Computed values

The (100) surface of IrPdGe [P4/nmm] (3.8 Å film) was studied in RPBE, where its work function equals 4.69 eV.